Calculated properties

| Formula | Symmetry | Theory | Remark | ΔE relative to the P312 configuration [meV per atom] |
|---|---|---|---|---|
| InMnVF6 | P-31c | MS-B86bl | doubtful: it includes the strain energy of another functional's geometry | -0.197 |
| MgTlO6Br | P-31m, #162 | PBEsol | - | 302.7 |
| PtZrSnSe6 | P-31c, #163 | PET-MAD-S 1.6 (machine-learned potential) | doubtful: it includes the strain energy of another functional's geometry | -2.509 |
| CsGeSbI6 | P-31c, #163 | HSE06 | - | -0.020 |
| MnPdPtO6 | P-31c, #163 | MACE-MPA-0 (machine-learned potential) | doubtful: it includes the strain energy of another functional's geometry | 0.633 |
| HfNbSnS6 | P-31c, #163 | SCAN+rVV10 | doubtful: it includes the strain energy of another functional's geometry | 0.898 |
| CuPdAu7 | P-31m, #162 | r²SCAN | doubtful | 7.918 |
| CaTiSeO6 | P-31c | LAK | doubtful: it includes the strain energy of another functional's geometry | -3.954 |